formula & space group & case & functional & result \\
\hline
monoclinic GaInO₃ & - & substitutional Zn impurity at the Ga site (Zn(Ga)), 12.5% Zn doping & DFT (PBEsol) & lattice parameter a 13.04 Å; b 3.243 Å; c 6.006 Å; average bond length at the dopant site (4 nearest neighbors) 1.932 Å; per-atom volume change ΔV/V_0 0.560 % \\
CaAlAs (calcium aluminum arsenide) & P3m1 & - & DFT (PBEsol) & B_0 49 GPa \\
Co₂NiSiGe & P-6m2 & substitutional Cu impurity at the Ni site (Cu(Ni)), +1.5% biaxial strain in the (0001) plane (indexed on the ordered cell), 1 in 6 & DFT (PBE) & lattice parameter a 3.846 Å; c 4.931 Å; average bond length at the dopant site (11 nearest neighbors) 2.450 Å; per-atom volume change ΔV/V_0 -0.151 % \\
Sn2GeSe6 & R-3 & sheet, 1 layer & hybrid DFT (HSE06) & calculated smallest valence-to-conduction band gap at the same k-point 1.518 eV \\